Simulation summary

We ran r2SCAN+rVV10 on monoclinic C₈H₁₆N₂O₂S₂ [P2₁/c, monoclinic] and found that its carbon 2p occupation number per atom is 2.7, its occupied C 2p band center relative to the valence band maximum is -5.50 eV, its hydrogen 1s occupation number per atom is 0.6, its occupied H 1s band center relative to the valence band maximum is -5.72 eV, its oxygen 2p occupation number per atom is 4.8 and its occupied O 2p band center relative to the valence band maximum is -4.48 eV.

When monoclinic BaGaSn₂ [P2₁/m, monoclinic] is calculated with r²SCAN, the volume is 30.4 Å³/atom.

When monoclinic FeAlO(PO₄) [P2₁/c, monoclinic] is calculated with r2SCAN+U, the ⟨μ_spin(Fe)⟩ including induced moments is 4 μ_B.

When CuV2Se2S2 [F-43m] is calculated with r²SCAN, the copper 3d occupation number per atom is 9.6, the DOS-weighted average of E − E_F over occupied Cu 3d states is -2.64 eV, the vanadium 3d occupation number per atom is 3.7, the DOS-weighted average of E − E_F over occupied V 3d states is -2.50 eV, the selenium 4p occupation number per atom is 4.6 and the DOS-weighted average of E − E_F over occupied Se 4p states is -3.25 eV.

When lacunar spinel GaTa₄Se₈ is calculated with r²SCAN, the CIELAB lightness L* is 65, the a* coordinate in CIELAB color space is 3, the b* coordinate in CIELAB colour space is 2 and the C* (CIELAB color) is 3.

When monoclinic AgIrF₅ [C2/c, monoclinic] is calculated with r²SCAN, the E_f is -1.54 eV atom⁻¹.

When orthorhombic Rb₂CuPS₄ [Fddd, orthorhombic] is calculated with r2SCAN+rVV10 shifted to the HSE06 gap, the refractive index in the long-wavelength limit is 2.01, the high-frequency dielectric constant is 4.04, the index of refraction at 589 nm is 2.08, the birefringence Δn at long wavelengths is 0.153, the birefringence Δn at 589 nm is 0.175 and the ν_d is 17.

When Mg14CoMnO16 [Pmmm] is calculated with r2SCAN+U, the average Mg Bader charge is 1.74 e, the average Co Bader charge is 1.31 e, the average Mn Bader charge is 1.47 e and the average O Bader charge is -1.70 e.

When rhombohedral BiMg₂HfO₆ [R3, rhombohedral] is calculated with r²SCAN, the effective density of states for holes at T = 300 K is 7.9e+20 per cm³, the E(VB) − E(VB−1) in the spin channel of the valence-band maximum is 1.58 eV and the energy separation between the spin-up and spin-down valence-band maxima is 1.39 eV.

When monoclinic CuMgAs₂O₇ [P2₁/c, monoclinic] is calculated with r2SCAN+U, the oxygen 2p occupation number per atom is 5.1 and the occupied O 2p band center relative to the valence band maximum is -2.56 eV.

We ran r2SCAN+rVV10 on C9H10Br3NO [P-1] and found that its stiffness coefficient c24 is -0.6 GPa, its stiffness coefficient c25 is -0.1 GPa, its stiffness coefficient c26 is -0.4 GPa, its stiffness coefficient c34 is 0.4 GPa, its stiffness coefficient c35 is 2.0 GPa and its stiffness coefficient c36 is 1.2 GPa.

We ran r2SCAN+U shifted to the HSE06 gap on double perovskite Sr₂MnTeO₆ [P2₁/c, monoclinic] and found that its refractive index in the long-wavelength limit is 1.96, its high-frequency dielectric constant is 3.85, its index of refraction at 589 nm is 2.01, its birefringence Δn at long wavelengths is 0.012, its birefringence Δn at 589 nm is 0.014 and its absorption threshold for vertical transitions at α = 1 μm⁻¹ is 3.49 eV.

We ran r2SCAN shifted to the HSE06 gap on trigonal TlGdMo₂O₈ [P3̄m1, trigonal] and found that its refractive index in the long-wavelength limit is 1.89, its high-frequency dielectric constant is 3.59, its index of refraction at 589 nm is 1.94, its birefringence Δn at long wavelengths is 0.040, its birefringence Δn at 589 nm is 0.039 and its ν_d is 27.

When tetragonal Sr₈In [I4/mmm, tetragonal] is calculated with r²SCAN, the E_f is -0.07 eV atom⁻¹.

When Sc6As2PSe3 [C2/m] is calculated with r²SCAN, the average Sc Bader charge is 1.65 e, the average As Bader charge is -1.81 e, the average P Bader charge is -1.97 e and the average Se Bader charge is -1.44 e.

We ran HSE06 on trigonal CsKTcI₆ [P312, trigonal] and found that its calculated band gap is 2.22 eV.

We ran r²SCAN on tetragonal FePd₂Zn [P4/mmm, tetragonal] and found that its Drude plasma energy ħΩ_p is 6.26 eV, its r.m.s. Fermi speed is 6.80 ×10⁵ m/s, its λ × ρ_0 is 10.4 ×10⁻¹⁶ Ω m², its min. plasma freq. is 5.84 eV, its highest plasma frequency ω_p in any direction is 7.02 eV and its resistivity scaling figure of merit ρλ for the best axis is 9.91 ×10⁻¹⁶ Ω m².

When triclinic MnIn₂CrO₆ [P1, triclinic] is calculated with r2SCAN+U, the stiffness coefficient c11 is 322 GPa, the stiffness coefficient c12 is 163 GPa, the stiffness coefficient c13 is 125 GPa, the stiffness coefficient c22 is 304 GPa, the stiffness coefficient c23 is 114 GPa and the stiffness coefficient c33 is 231 GPa.

When 8H polytype of cadmium diiodide [P3m1, trigonal] is calculated with r2SCAN+rVV10, the effective mass of electrons is 0.66 m0.

We ran r²SCAN on orthorhombic LiCdNbO₄ [Cmcm, orthorhombic] and found that its calculated E_g^dir is 4.36 eV.

When monoclinic Tl₂HgBr₂Cl₂ [C2/m, monoclinic] is calculated with r2SCAN+rVV10, the b-axis hole effective mass is 0.62 m0, the hole effective mass m_h* at 4° from [100] is 0.81 m0 and the hole effective mass at 4° from the normal to the ab plane is 3.9 m0.

When Pt2SbTe [R3m] is calculated with r2SCAN+rVV10, the EFG tensor eigenvalue V_zz for Sb is 5.86 ×10²¹ V/m², the quadrupole asymmetry parameter for antimony is 0.00, the absolute value of eQV_zz/h at the antimony nucleus is 77.0 MHz, the highest pure quadrupole resonance frequency of antimony is 23.1 MHz, the EFG tensor eigenvalue V_zz for Te is -8.87 ×10²¹ V/m² and the quadrupole asymmetry parameter for tellurium is 0.00.

We ran r²SCAN on K2PdU3O12 [R-3m] and found that its E_f is -2.60 eV atom⁻¹.

When monoclinic Rb₂TiI₄F₂ [C2/m, monoclinic] is calculated with r2SCAN+rVV10 shifted to the HSE06 gap, the calculated absorption onset energy minus bandgap is 0.28 eV, the absorption threshold for vertical transitions at α = 10 μm⁻¹ is 2.18 eV, the coefficient of direct absorption for 589 nm light is 1.8 per μm and the theoretical maximum power conversion efficiency of a 0.5 μm thick solar cell from direct absorption is 19.3 %.

When melilite-type Ca₂BeSi₂O₇ is calculated with r²SCAN, the electron effective mass for density of states calculations is 0.52 m0, the conduction-band effective DOS at 300 K is 9.4e+18 per cm³, the energy separation to the next conduction band is 1.29 eV, the effective mass of holes is 4.1 m0, the valence-band density-of-states effective mass is 12 m0 and the effective density of states for holes at T = 300 K is 1e+21 per cm³.

When h-boron nitride [P6₃/mmc, hexagonal] is calculated with r2SCAN+rVV10, the electron effective mass for density of states calculations is 0.90 m0, the conduction-band effective DOS at 300 K is 2.1e+19 per cm³, the energy separation to the next conduction band is 2.32 eV, the effective mass of holes is 1.3 m0, the valence-band density-of-states effective mass is 6.4 m0 and the effective density of states for holes at T = 300 K is 4.1e+20 per cm³.

When triclinic BaFe₂F₇ [P1̄, triclinic] is calculated with HSE06, the calculated band gap is 1.15 eV.

We ran r²SCAN on orthorhombic Ca₃Zn₉Ga₂ [Immm, orthorhombic] and found that its E_f is -0.29 eV atom⁻¹.

We ran r2SCAN + SOC on LiInNb3Cl9 [P-1] and found that its spin splitting of the valence band is 0.00 meV, its valence-band spin-splitting constant is 0.00 eV Å, its spin-splitting energy ΔE (CB) is 0.00 meV and its conduction-band spin-splitting coefficient α is 0.00 eV Å.

When monoclinic Na₂HPO₃ (disodium phosphonate) [P2₁/c, monoclinic] is calculated with r²SCAN, the average Na Bader charge is 0.89 e, the average H Bader charge is -0.62 e, the average P Bader charge is 3.66 e and the average O Bader charge is -1.60 e.

When tetragonal CoGaRhO₄ [P4₁22, tetragonal] is calculated with r2SCAN+U, the hole eff. mass (ab plane) is 2.6 m0 and the hole mass parallel to the c-axis is 3.0 m0.

When triclinic CsRb₂V₃F₁₂ [P1̄, triclinic] is calculated with r2SCAN+U, the volume is 17.3 Å³/atom.